DFT results

[r2SCAN] amorphous-phase InGaZnO₄, Zn atom (bonded to 4 O; to 5 O without the defect; 2.39 Å from the defect) at an O vacancy (charge +2; the missing O was bonded to 1 In and 3 Zn; nearest metals Zn at 2.2 Å, In at 2.2 Å, Zn at 2.4 Å, Zn at 2.5 Å and Zn at 3.3 Å) (remark: such values missed their lab check; a learned potential made the glass; the sign means little, as η is near 1): ⁶⁷Zn quadrupole coupling C_Q (eQV_zz/h) = -15.7 MHz, electric-field-gradient (EFG) asymmetry η = 0.95
[LAK on r2SCAN geometries] amorphous In-Ga-Zn oxide (In:Ga:Zn = 1:1:4), Zn atom (bonded to 5 O; 3.78 Å from the defect) at an O vacancy holding one H (charge -1; as H on metal; the missing O was bonded to 1 In and 3 Zn; nearest metals Zn at 1.6 Å, Zn at 1.8 Å, In at 2.0 Å, Zn at 2.1 Å and Zn at 3.5 Å) (remark: such values missed their lab check; a learned potential made the glass; it may ionize in a larger cell; metals trap two of the electrons, and in HSE06 such forms are almost never as stable as charge +1): ⁶⁷Zn quadrupole coupling C_Q (eQV_zz/h) = 31.8 MHz
[r2SCAN] amorphous In-Ga-Zn oxide (In:Ga:Zn = 5:1:6), Zn atom (bonded to 4 O; 3.12 Å from the defect) at an O vacancy (charge 0; the missing O was bonded to 2 In and 2 Zn; nearest metals Zn at 1.7 Å, In at 1.8 Å, In at 2.0 Å, Zn at 2.4 Å and Zn at 3.1 Å) (remark: such values missed their lab check; a learned potential made the glass): ⁶⁷Zn quadrupole coupling C_Q (eQV_zz/h) = -15.4 MHz, electric-field-gradient (EFG) asymmetry η = 0.81
[HSE06 on r2SCAN geometries] a-In-Zn-O (cation ratio In:Zn = 1:3), Zn atom (bonded to 4 O; 2.81 Å from the defect) at an O vacancy holding one H (charge -1; as H on metal; the missing O was bonded to 1 In and 3 Zn; nearest metals Zn at 1.5 Å, Zn at 1.8 Å, In at 2.0 Å, Zn at 2.5 Å and Zn at 3.1 Å) (remark: such values missed their lab check; a learned potential made the glass; it may ionize in a larger cell; metals trap two of the electrons, and in HSE06 such forms are almost never as stable as charge +1): ⁶⁷Zn quadrupole coupling C_Q (eQV_zz/h) = 36.2 MHz
[LAK on r2SCAN geometries] amorphous indium gallium zinc oxide with an atomic ratio of In:Ga:Zn = 2:1:1, Zn atom (bonded to 5 O; 2.62 Å from the defect) at an O vacancy holding one H (charge +1; as H on metal; the missing O was bonded to 2 In and 1 Ga; nearest metals In at 2.1 Å, In at 2.4 Å, Zn at 2.6 Å, Ga at 2.7 Å and Zn at 3.1 Å) (remark: such values missed their lab check; a learned potential made the glass): ⁶⁷Zn quadrupole coupling C_Q (eQV_zz/h) = 2.1 MHz
[r2SCAN] amorphous indium gallium zinc oxide with an atomic ratio of In:Ga:Zn = 1:1:2, Zn atom (bonded to 4 O; 3.83 Å from the defect) at interstitial H (charge -1; as H on metal; nearest metals Ga at 1.6 Å, Ga at 2.4 Å, In at 2.4 Å, Zn at 2.5 Å and Zn at 3.2 Å) (remark: such values missed their lab check; a learned potential made the glass; usually not the lowest form at this charge): ⁶⁷Zn quadrupole coupling C_Q (eQV_zz/h) = 28.0 MHz, electric-field-gradient (EFG) asymmetry η = 0.77
[HSE06 on r2SCAN geometries] amorphous In-Ga-Zn oxide (In:Ga:Zn = 1:3:2), Zn atom (bonded to 4 O at 1.92 to 2.08 Å), defect-free, quenched sample 1 (remark: such values missed their lab check; a learned potential made the glass): ⁶⁷Zn quadrupole coupling C_Q (eQV_zz/h) = 23.6 MHz
[r2SCAN] amorphous indium gallium zinc oxide with an atomic ratio of In:Ga:Zn = 3:1:1, Zn atom (bonded to 4 O; to 5 O without the defect; 2.43 Å from the defect) at an O vacancy holding one H (charge +1; as H on metal; the missing O was bonded to 1 In and 3 Zn; nearest metals Zn at 2.0 Å, Zn at 2.1 Å, Zn at 2.4 Å, In at 2.5 Å and In at 3.0 Å) (remark: such values missed their lab check; a learned potential made the glass): ⁶⁷Zn quadrupole coupling C_Q (eQV_zz/h) = -19.6 MHz, electric-field-gradient (EFG) asymmetry η = 0.80